Calculations on the MnP-type nickel germanide(100) surface (10.8 Å thick layer) with GGA-PBE yield a mean distance to the nearest neighbour of 2.371 Å, a distance between the film's outermost nuclei of 10.07 Å and a shortest distance between two atoms of 2.331 Å.
With PBE+D3(BJ), we obtain for a sheet of MoSeTe (space group Cm) (2 layers) a mean distance to the nearest neighbour of 2.596 Å, a height between the outermost atoms of 10.39 Å and a mean spacing of the layers of 6.792 Å.